PET-MAD-S 1.6 (machine-learned potential) run on Cd₅Hg₃S₄Se₄ [R3m], point defect As_Se (site 2 of 4), substitution level 1/12 finished: substitution energy E_sub = 1.26 eV
DFT-PBEsol run on intermetallic Pd₂CuSn [P4/mmm], point defect Bi_Sn, substitution level 1/8 (remark: doubtful) finished: substitution energy E_sub = 1.36 eV
DFT (r2SCAN) run on InGa₅N₂As₄ [Pm], point defect Sb_As (site 3 of 4), substitution level 1/8 finished: substitution energy E_sub = 0.90 eV
PET-OMat-S (machine-learned potential) run on Sr2Au4InSn3 [P-4m2], Mg substituting for In, 1 in 4 finished: substitution energy E_sub = -0.32 eV
MACE-MPA-0 (machine-learned potential) run on YB2C2 [I4/mcm], Ta substituting for Y, 1 in 8 finished: substitution energy E_sub = 4.30 eV
TM run on rhodium silver selenide Rh₂AgSe₄ [I4₁/amd], point defect I_Se, substitution level 1/16 (remark: doubtful: it includes the strain energy of another functional's geometry) finished: substitution energy E_sub = 0.08 eV
DFT-PBEsol run on palladium mercury rhodium oxide PdHgRh₂O₆ [Cmmm], point defect S_O (2-fold site), substitution level 1/18 finished: substitution energy E_sub = 1.30 eV
hybrid DFT (HSE06) run on Si3C [P-6m2], O substituting for C, 1 in 8 finished: substitution energy E_sub = -1.54 eV
DFT-PBEsol run on Ag₃AsS₄ [Pmn2₁], vanadium replacing silver (site 2 of 2), substitution level 1/12 finished: substitution energy E_sub = -1.61 eV
hybrid DFT (HSE06) run on rutile NiF₂ [P4₂/mnm], point defect Cu_Ni, substitution level 1/8 (remark: doubtful: it includes the strain energy of another functional's geometry) finished: substitution energy E_sub = 2.08 eV
r²SCAN+D3(BJ) run on lithium cadmium indium selenide LiCdInSe₃ [Cm], point defect P_Se (next to 1 Cd, 2 In and 1 Li), substitution level 1/18 finished: substitution energy E_sub = 2.38 eV
AM05 run on Ca₂NI [P6₃/mmc], point defect La_Ca, substitution level 1/16 (remark: doubtful: it includes the strain energy of another functional's geometry) finished: substitution energy E_sub = 0.42 eV
DFT (r2SCAN) run on yttrium boride YB₄ [P4/mbm], point defect Al_B (site 1 of 3), substitution level 1/32 finished: substitution energy E_sub = 5.20 eV
DFT (LDA) run on intermetallic W₂Mo [C2/m], point defect Ta_W (next to 6 Mo and 2 W), substitution level 1/16 (remark: doubtful: it includes the strain energy of another functional's geometry) finished: substitution energy E_sub = -0.55 eV
hybrid DFT (HSE06) run on Ca2AlO4 [I4/mmm], Si substituting for Al, 1 in 5 finished: substitution energy E_sub = -2.65 eV
rVV10 run on Pt2S2SeTe [P3m1], Sb substituting for Te (site 2 of 2), 1 in 6 finished: substitution energy E_sub = -0.05 eV
DFT-PBEsol run on B2 TiCo [Pm3̄m], point defect Cr_Ti, substitution level 1/16 finished: substitution energy E_sub = 1.08 eV
PET-OMat-S+D3(BJ) (machine-learned potential) run on monoclinic Ga₂Se₃, point defect In_Ga (site 2 of 2), substitution level 1/12 finished: substitution energy E_sub = 0.24 eV
DFT (LDA) run on Ag₂SnSiTe₄ [Fmm2], point defect Au_Sn, substitution level 1/4 (remark: doubtful: it includes the strain energy of another functional's geometry) finished: substitution energy E_sub = 0.84 eV
hybrid DFT (HSE06) run on intermetallic Ca₂Pt₃PdZn₄ [C222], point defect Cu_Zn (site 2 of 3), substitution level 1/12 finished: substitution energy E_sub = 0.65 eV
hybrid DFT (HSE06) run on Ti2ZrMoSe8, Sb substituting for Se (next to 1 Mo and 2 Ti) in a sheet, 1 in 16 (remark: doubtful: it includes the strain energy of another functional's geometry) finished: substitution energy E_sub = 1.59 eV
hybrid DFT (HSE06) run on hafnium silicide Hf₂Si [I4/mcm], point defect Pt_Hf, substitution level 1/16 finished: substitution energy E_sub = 0.83 eV
r²SCAN+rVV10 run on hafnium tin selenide HfSnSe₄ [P3̄m1], point defect Ga_Hf, substitution level 1/4 (remark: doubtful: it includes the strain energy of another functional's geometry) finished: substitution energy E_sub = 4.33 eV
hybrid DFT (HSE06) run on chalcopyrite CuAlSe₂ [I4̄2d], point defect Ag_Al, substitution level 1/8 (remark: doubtful: it includes the strain energy of another functional's geometry) finished: substitution energy E_sub = 3.44 eV
hybrid DFT (HSE06) run on zirconium vanadium oxide ZrV₂O₇ [Pa3̄], point defect Y_Zr, substitution level 1/4 finished: substitution energy E_sub = 3.14 eV
r²SCAN+SOC run on zirconium titanium carbide Zr₆TiC₇ [C2/m], point defect Sc_Zr (site 1 of 3), substitution level 1/18 (remark: doubtful: it includes the strain energy of another functional's geometry) finished: substitution energy E_sub = 0.95 eV
r²SCAN+rVV10 run on Mg2SnSiN4 [I-42m], In substituting for Si, 1 in 5 finished: substitution energy E_sub = 5.26 eV
DFT (LDA) run on molybdenum phosphide Mo₂P₃ [P6̄m2], point defect Se_P (6-fold site), substitution level 1/21 (remark: doubtful: it includes the strain energy of another functional's geometry) finished: substitution energy E_sub = 1.63 eV
hybrid DFT (HSE06) run on Ag₂HgSnS₃Se [Cm], point defect P_S (site 1 of 2), substitution level 1/12 finished: substitution energy E_sub = 1.43 eV
PET-OMAD-S (machine-learned potential) run on tungsten titanium molybdenum telluride W₂TiMoTe₈ [P1], point defect Al_Mo, substitution level 1/4 (remark: doubtful: it includes the strain energy of another functional's geometry) finished: substitution energy E_sub = 1.09 eV
PET-OMat-S (machine-learned potential) run on wolframite InNbO₄, point defect Ag_Nb, substitution level 1/4 finished: substitution energy E_sub = 11.36 eV
DFT (r2SCAN) run on Ge₁₁SiC₄ [Pm], point defect B_C (site 1 of 4), substitution level 1/8 (remark: doubtful) finished: substitution energy E_sub = -1.30 eV